First-principles data

PBEsol on r²SCAN geometries gives sodium diffusion by exchange with a vacancy in hexagonal titanium silicon carbide (Ti3SiC2) (P63/mmc, #194) (occupying the Si lattice site, associated with a missing Si atom) (remark: not checked against measurements; activation energies built on it missed their lab check) a migration barrier (within the (001) plane) of 0.93 eV and a top of the highest hop in which the guest moves (above the lowest guest-vacancy pair) of 0.69 eV.
RPBE on r²SCAN+rVV10 geometries predicts that a shorted capacitor of wurtzite Al0.67Sc0.33N (0001) on Pt(111) and under Zr-ended ZrN(111) (8 cation planes thick, ordered alloy with zigzag chains of the rarer cation, fcc Pt and rock-salt ZrN strained to fit the film, abrupt single-domain model, polarized toward the top interface) (remark: not checked against measurements) has an out-of-plane electric field in the film (negative if it opposes the polarization) of -6.8 MV/cm.
DFT (r2SCAN) predicts that one O atom captured by the V monovacancy in hexagonal vanadium aluminum carbide (V2AlC) (P63/mmc, #194) (O with 3 Al and 1 V neighbors) has a Bader charge of O of -1.76 e and a Bader volume of O of 12.8 Å³.
LDA on r²SCAN+rVV10 geometries predicts that a free-standing (001) film of 6 cation layers cut from polar orthorhombic (Pca21) ZrO2 (polar axis c, 1×2 cell, with 2 × (OH⁻ added on the positive face and H⁺ added on the negative face), doped with 1 Ce for Zr per 53 Å² cell, dopants in the outermost cation layer at the polarization's positive face) (remark: not checked against measurements) has a solution energy (taking up fluorite CeO2 and giving off monoclinic ZrO2) of -0.116 eV per Ce.
DFT (r2SCAN) predicts that S on N's site next to a vacancy of N in wurtzite GaN (P63mc) (charge +1, C1 symmetry, local vibrational mode: the highest of 3, in a phonon gap) (remark: its lab check passed, but had no case like this) has an isotope shift of the harmonic wavenumber (³⁴S in place of ³²S at the defect's S) of -9.1 cm-1.
harmonic transition-state theory on optB88-vdW//rev-vdW-DF2 predicts that the reaction RuCp2* → Ru(cyclo[CCHCHCHCH])(Cp)* + H* on Ru(0001) precovered with 7.5 CO per nm² (in-plane cell area 1.59 nm²) (remark: the same calculation in rev-vdW-DF2 missed its lab check on clean surfaces' barriers; may be too fast, as any rise to the separated fragments isn't counted) has a log10 of the forward rate constant in s⁻¹ (200 °C) of 9.4, a log10 of the forward rate constant in s⁻¹ (300 °C) of 10.0 and a log10 of the forward rate constant in s⁻¹ (400 °C) of 10.5.
DD-PBE0 on HSE06 geometries predicts that Mg on Si's site next to interstitial Li in alpha-quartz SiO2 (P3221) (charge 0, spin 1/2, about C1 symmetry, nucleus: O with 2 Si at 1.60 to 1.63 Å, 2.53 Å from the atom with the most spin) has an isotropic ¹⁷O hyperfine coupling a of -10.4 MHz, an axial ¹⁷O hyperfine coupling b (A∥ = a + 2b) of -6.85 MHz, a quadrupole coupling eQVzz/h of ¹⁷O of -5.18 MHz and a net spin on the atom (in its Voronoi cell) of 0.033 electrons.
B3LYP-D4/C-PCM with 12 explicit outer waters predicts that aqueous [Rh(NO3)(H2O)5]²⁺ (octahedral, singlet, ligand bound by 1 O; ligand, in any protonation state: nitrate) has a mean bond length from Rh to the ligand's O of 2.043 Å, a mean bond length from Rh to water of 2.045 Å, a number of hydrogen bonds donated to the outer waters of 9 and a number of hydrogen bonds accepted from the outer waters of 3.
DFT (r2SCAN) predicts that an O atom (bonded to 3 In and 1 Ga; 3.08 Å from the defect) at interstitial H (charge -1; as a hydroxyl; nearest metals Zn at 2.3 Å, In at 2.5 Å, Zn at 2.5 Å, In at 2.7 Å and In at 3.0 Å) in amorphous phase of In-Ga-Zn-O with 3:1:1 cation stoichiometry (remark: not checked against measurements; a learned potential made the glass; metals trap two of the electrons, and in HSE06 such forms are almost never as stable as charge +1; without the cell's charged background, about 0.2 eV higher per unit of positive charge; with the core hole its sign may differ) has an initial-state O 1s binding-energy shift (relative to its element's mean in the defect-free film) of 0.03 eV and an initial-state O 1s binding-energy shift (relative to the same atom without the defect) of -0.11 eV.
rev-vdW-DF2 gives the reaction ScCp3* → Sc(cyclo[CCHCHCHCH])Cp2* + H* on Al/Sc-terminated Al3Sc(111) precovered with 15.3 Al per nm² (in-plane cell area 2.03 nm²) (remark: this method missed its lab check on clean surfaces' barriers; the surface itself rearranges; the barrier may be too high, as the path starts above the reactants' lowest state; a lower path, on which other bonds change too, may exist; the barrier may be too low, as DFT didn't follow the whole path) an activation barrier from the adsorbed reactant of 0.95 eV.
DFT (r2SCAN) gives an O atom (bonded to 4 Zn; 3.02 Å from the defect) at an O vacancy holding one H (charge -1; as H on metal; the missing O was bonded to 4 Zn; nearest metals Zn at 1.9 Å, Zn at 1.9 Å, Zn at 2.0 Å, Zn at 2.5 Å and In at 3.0 Å) in amorphous indium zinc oxide with an atomic In:Zn ratio of 1:5 (remark: not checked against measurements; a learned potential made the glass; it may ionize in a larger cell; metals trap two of the electrons, and in HSE06 such forms are almost never as stable as charge +1; without the cell's charged background, about 0.2 eV higher per unit of positive charge; with the core hole its sign may differ) an initial-state O 1s binding-energy shift (relative to its element's mean in the defect-free film) of 0.51 eV and an initial-state O 1s binding-energy shift (relative to the same atom without the defect) of 0.19 eV.
r²SCAN+rVV10 predicts that the reaction B-O + H2 → B-H + H-O of one molecule with one B-O bond in Si30B8O72 glass (a borosilicate with cation ratio B:Si = 4:15) (one reaction site chosen for a low transition state: 1.37 Å bond, attacked B 3-fold coordinated by O, leaving O linked to 1 B and 1 Si at 125° from the bond) (remark: not checked against measurements; the glass is a bond-switching model) has an energy of the molecule beside the bond before it reacts (relative to the free gas and the empty glass) of -0.07 eV.
r²SCAN + T-matrix and Boltzmann transport predicts that interstitial Fe in wurtzite AlN (P63mc) (charge +3, 1 unpaired electron, no free-carrier scattering, 1e20 defects/cm³, averaged over directions) (remark: this method missed its lab check on dopants that give free carriers; the defect's scattering is probably a little low; leaves out scattering by the defect's spin or reorientation) has a lattice thermal conductivity at 300 K (with only the defect's force-constant change, as if it had no mass) of 194 W/(m K).
transition-state theory on r²SCAN+rVV10 predicts that isolated Co(ads) at step B (triangular microfacet) of Ir(111) (remark: this method missed its lab check on barriers; the prefactor is assumed, and may be tenfold off) has a rate per path of descending the step by exchange (25 °C) of 0.17 s⁻¹, a rate per path of descending the step by exchange (100 °C) of 75 s⁻¹, a rate per path of descending the step by exchange (250 °C) of 75000 s⁻¹ and a rate per path of descending the step by exchange (400 °C) of 3.5e+06 s⁻¹.
DD-RSH-CAM predicts that the Mo_Sb defect in monoclinic BiSbTe3 (P2/m, #10) (ordered alloy) (remark: this method missed its lab check) has an only stable charge of 0.00 e.
r²SCAN+rVV10 predicts that Gd in place of Hf paired with a vacancy of O at the 180° domain wall on (100) in polar orthorhombic (Pca21) HfO2 (with the tetragonal pattern reversed and the polar layers in register, charge +1, defect at (0, 0, 0) and (0.25, -0.25, 0.25) of the non-polar parent's cell, 3-fold O site, one defect per 51 Å² of wall, wall moving with oxygen crossing the cation plane) (remark: not checked against measurements) has a barrier for the same area of wall without the defect of 0.097 eV.
PBE0-D3(BJ)//ωB97X-D3(BJ) gives the gas-phase abstraction Rh(EtCp)(cod) + OH → Rh(cyclo[C(CHCH3)CHCHCHCH])(cod) + H2O (cod: 1,5-cyclooctadiene) (remark: the same calculation in ωB97M-V missed its lab check on activation energies) an activation enthalpy at 298 K (from separated reactants, doublet path) of -37.0 kJ/mol.
r²SCAN with a full core hole predicts that an O atom (neighbours Ga at 1.86 Å (which has 5 O), Ga at 1.88 Å (5 O), Zn at 2.10 Å (4 O), In at 2.14 Å (6 O)) in amorphous phase of In-Ga-Zn-O with 2:1:1 cation stoichiometry (no defects, quench #8, broadening = 1 eV, energy calibrated to expt. ZnO peak) (remark: such values missed their lab check; a learned potential made the glass) has an onset of the O K-edge absorption (where the cross-section reaches 0.25 Mb) of 533.05 eV, a centroid of the O K-edge absorption (over 528 to 548 eV) of 538.89 eV, a peak energy of the O K-edge absorption (1st of 2 peaks) of 534.9 eV and a peak energy of the O K-edge absorption (2nd of 2 peaks) of 537.7 eV.
r²SCAN+rVV10 predicts that the band of the bend of OH bonded to two Hf (the lower in wavenumber of 2 such; 3 modes per cell) at the reacting site before the step N-H* + MoO2Cl2 → N-MoO2Cl* + HCl on m-HfO2(001), aminated, with bridging NH2 and bridging OH densities of 3.8 and 3.8 per nm² respectively (in-plane cell area of 1.1 nm²) (remark: such values missed their lab check in r2SCAN+rVV10) has a harmonic wavenumber (intensity-weighted mean) of 844 cm-1 and a harmonic wavenumber with D in place of H of 614 cm-1.
LAK on r²SCAN geometries gives an O atom (bonded to 4 Zn; 2.89 Å from the defect) at interstitial H (charge -1; as H on metal; nearest metals Zn at 1.6 Å, Ga at 2.6 Å, Zn at 2.7 Å, Zn at 3.0 Å and Ga at 3.0 Å) in amorphous gallium zinc oxide with an atomic Ga:Zn ratio of 1:5 (remark: such values missed their lab check; a learned potential made the glass; usually not the lowest form at this charge; includes a lasting rearrangement of the glass) a quadrupole coupling C_Q of ¹⁷O of -1.58 MHz.
DFT (r2SCAN) predicts that Se on O's site in monoclinic ZrO2 (P21/c) (on the O site with 3 Zr neighbours at a mean 2.09 Å, net spin 0 μB at charge 0 and 1 μB at charge -1) (remark: one charge would lose its carrier to a band; the host also self-traps holes; such values missed their lab check) has an emission width at 0 K (hole capture at charge -1) of 0.48 eV.
ωB97M-V/C-PCM//B3LYP-D4 predicts that the aqueous oxidation of the Si-H bond of SiH2(CH3)-H (a cluster model of hydrogen-rich SiC or SiCO) by HO2⁻ (microsolvated by 3 additional H2O, c(etchant) = 1 mol/L, oxidation in multiple steps) (remark: this method missed its lab check) has a Gibbs energy barrier at 25 °C (largest rise from the reactants or any minimum reached first) of 81.1 kJ/mol and a log10 of the Eyring rate per bond in s⁻¹ (25 °C, 1 mol/L of etchant) of -1.4.
DFT (PBEsol) gives an ordered substitutional alloy with Ti occupying 1/16 of the Si sites in silicon (Si) (Fd-3m, #227) (electrically neutral F-43m cell of Si15Ti, shear loading along [11-2] on (111), fully relaxed apart from the imposed shear) (remark: the structure may change to another form before the highest stress) a true shear stress (at 19.2% shear strain) of 4.10 GPa, a true shear stress (at 22.8% shear strain) of 4.20 GPa, a true shear stress (at 26.2% shear strain) of 4.32 GPa and a true shear stress (at 29.8% shear strain) of 4.28 GPa.
r²SCAN+rVV10//rev-vdW-DF2 predicts that O2* dissociation to 2 O* on acac/Rh(211) at 1.7 acac/nm² (1.78 nm² cell, acac: acetylacetonate) (remark: the same calculation in rev-vdW-DF2 missed its lab check on clean surfaces' barriers; an adsorbed state may be short-lived; the slab's lower magnetic state isn't used) has an activation barrier from the adsorbed reactant of 0.28 eV.
r²SCAN+rVV10 gives the reaction Na-O + NH3 → Na-NH2 + H-O of one molecule with one Na-O bond in Na2Si2O5 (amorphous) (representative site with a 2.28 Å Na–O bond, target Na bound to 5 O, leaving O bound to 1 Si and 3 Na inclined at 86°, 99° and 134° to the bond, pristine site without the molecule) (remark: a learned potential made the glass) a Bader charge of the attacked Na of 0.89 e and a Bader charge of the leaving O of -1.61 e.
RPBE on r²SCAN+rVV10 geometries gives single Au atom on freestanding 1H-phase MoTe2 monolayer with two Te vacancies on opposite faces at nearest sites (remark: the same calculation in r2SCAN+rVV10 missed its lab check; at its deepest site the atom has taken the place of one Mo, which it pushed off) a binding energy (at its deepest site, against the free atom, positive if bound) of 1.74 eV and an energy relative to an adatom on the pristine sheet (at its deepest site) of -1.10 eV.
DFT (r2SCAN) gives O-site vacancy in 5:1 In:W amorphous oxide (cation atomic ratio) (Fermi energy at EC, chemical potential set by ½O2) (remark: a learned potential made the glass; not checked against measurements; single trapped electrons weren't searched, and may be lower in hybrids; at some sites another trap is over 1 eV lower) a standard deviation over sites of the formation energy (charge 0) of 0.80 eV.
RPBE//r²SCAN+rVV10 predicts that the reaction WF5* → WF4* + F* (further dissociation; following WF6 → WF5* + F*; the grafted W is bonded to four Ta of the surface) on bare Ta(110) (1.23 nm² cell) (remark: not checked against measurements; its electronic state is in doubt; the starting surface has a lower form) has an activation barrier of 0.52 eV.
r²SCAN+rVV10 predicts that the reaction Hf-O + H2 → Hf-H + H-O of one molecule with one Hf-O bond in amorphous Hf2Si2O5N2 (at one 2.21 Å bond picked for a low transition state, with the attacked Hf bonded to 6 O, and the leaving O to 3 Hf at angles of 99° and 137° to the bond, with the molecule beside it, before it reacts) (remark: a learned potential made the glass) has a distance from the attacked Hf to the leaving O of 2.21 Å, a distance from the attacked Hf to the molecule's attacking H of 3.55 Å, a distance from the molecule's attacking H to the transferred H of 0.76 Å and a distance from the leaving O to the transferred H of 3.37 Å.
hybrid DFT (HSE06) gives the oxygen-vacancy–fluorine complex near the interface of SiO2-capped GaN(1-100) (depth in a-SiO2 = 0.7 Å, relative to interface 1) (remark: one site in one model; one charge is only metastable; this method missed its lab check) a transition level above valence band of GaN (+1/0) of 3.55 eV, a transition level above valence band of GaN (+1/-1) of 3.43 eV and a transition level above valence band of GaN (0/-1) of 3.32 eV.
ωB97M-V//r²SCAN+rVV10 predicts that the reaction OH* + NH3 → NH2* + H2O (surface group's replacement) on hydroxylated anatase TiO2(001), with 4.7 terminal OH per nm² (1.28 nm² cell) (remark: not checked against measurements; a barrierless path may exist; the barrier may be largely the molecule's release from another site) has an activation barrier (from the adsorbed state) of 1.18 eV, a transition-state energy (relative to the separated reactants) of 0.34 eV, a reverse barrier (from the adsorbed products) of 0.21 eV and an overall barrier (largest rise from any state to a later one, desorption included) of 1.57 eV.
rev-vdW-DF2//r²SCAN+rVV10 predicts that the ligand transfer F* + In(CH3)3 → CH3* + InF(CH3)2, which hands CH3 to a top Mg atom (originally bonded to 5 F) on MgF2 surface with (110) orientation (surface area of 1.58 nm² per cell) (remark: r2SCAN+rVV10 missed its lab check on barriers; no saddle was found; the ligand ends on another atom) has an activation barrier (from the adsorbed state) of 2.49 eV.